Simulation summary

Within mBEEF, HgAsSb (P3m1, No. 156) (under biaxial strain of +2% in the (0001) plane) is found to have a computed bandgap energy of 0.0 eV.

Within LDA, HgTlAsSe (R3m) is found to have a computed bandgap energy of 0.0 eV.

Within PBEsol, CaAlBr₆ (Fm3̄m, No. 225) is found to have a density of states within about 0.2 eV of the Fermi energy of 0.910 states/eV per atom.

SnHgZn₂S₄ (I4̄2m, No. 121) (under biaxial strain of -1% in the (001) plane) was studied in r²SCAN, where its hole conductivity effective mass (directional harmonic mean) equals 1.499 m0, its strain energy per atom equals 0.633 meV atom⁻¹ and its mean in-plane stress σ_∥ (positive = tensile) equals -0.494 GPa.